Computed values

| compound | symmetry | method | average electron effective mass [mₑ] |
|---|---|---|---|
| KTlSn2Br6 (potassium thallium tin bromide) | R3, rhombohedral | r²SCAN+rVV10 | 1.30 |
| Cu5O4(AsO4)2 | P-1 | r2SCAN meta-GGA | 3.40 |
| RaCd2P2 (radium cadmium phosphide) | P-3m1, trigonal | r²SCAN+rVV10 | 0.12 |
| ScTa(PO4)2(SO4) | Cc | r2SCAN meta-GGA | 4.70 |
| Na2BaSnS4 (sodium barium tin sulfide) | I-42m, tetragonal | r²SCAN+rVV10 | 0.45 |
| BiTiNbO6 | P-31c | r2SCAN meta-GGA | 0.97 |
| CsMnMoCl6 (cesium manganese molybdenum chloride) | P312, trigonal | r²SCAN+U+rVV10 | 9.20 |
| TcH3C2O2Cl2 | P-1, triclinic | r²SCAN+rVV10 | 33.00 |
| Am1 B4 Cr3 O12 | C2, monoclinic | r²SCAN+U | 45.00 |
| B1 Ba1 O4 Sb1 | Pnma, orthorhombic | r2SCAN meta-GGA | 0.97 |
| LiInMo3O8 (lithium indium molybdenum oxide) | P3m1, trigonal | r²SCAN+U | 4.90 |
| In4 N12 P6 S1 | Cm, monoclinic | r2SCAN meta-GGA | 1.40 |
| RbNdIn2I6 | R3 | r²SCAN+rVV10 | 3.20 |
| C22H4F8O2 | P-1, triclinic | r²SCAN+rVV10 | 3.40 |
| Sr2ZnHfSe5 | Cmc21 | r²SCAN+rVV10 | 0.47 |
| Sr7Ir4O19 | P-1 | r2SCAN meta-GGA | 26.00 |
| RbBaCoH6 (rubidium barium cobalt hydride) | F-43m, cubic | r2SCAN meta-GGA | 1.20 |
| Sr2Mn2O5 (strontium manganese oxide) | Pbam, orthorhombic | r²SCAN+U | 1.40 |
| Al1 As1 O6 V1 | P42nm, tetragonal | r²SCAN+U | 5.80 |
| PtInF6 (platinum indium fluoride) | C2/m, monoclinic | r²SCAN+rVV10 | 3.00 |
| MgFeGa4O8 (magnesium iron gallium oxide) | Cm, monoclinic | r²SCAN+U | 0.28 |
| SrY2TiN4 (strontium yttrium titanium nitride) | Cmcm, orthorhombic | r2SCAN meta-GGA | 0.48 |
| As1 Ge1 Rb1 | R3m, rhombohedral | r²SCAN+rVV10 | 0.14 |
| NaPb2LaS4 | I4/mmm | r²SCAN+rVV10 | 0.21 |
| Cs2 Ge1 S1 Se2 | C2/m, monoclinic | r²SCAN+rVV10 | 2.30 |
| Rb2Np3ZrO12 (rubidium neptunium zirconium oxide) | R-3m, rhombohedral | r2SCAN meta-GGA | 3.20 |
| CuAlHfS4 (copper aluminum hafnium sulfide) | Imma, orthorhombic | r2SCAN meta-GGA | 0.27 |
| C12H10Cl3P | C2/c, monoclinic | r²SCAN+rVV10 | 7.80 |
| C8H6N2O3 | P21/c, monoclinic | r²SCAN+rVV10 | 21.00 |
| Ca2MgWO6 (calcium magnesium tungsten oxide) | I4/m, tetragonal | r2SCAN meta-GGA | 1.60 |
| Cs2Li2SrBr6 (cesium lithium strontium bromide) | C2/m, monoclinic | r²SCAN+rVV10 | 0.39 |
| B6 Be4 O12 S1 | I-43m, cubic | r2SCAN meta-GGA | 1.50 |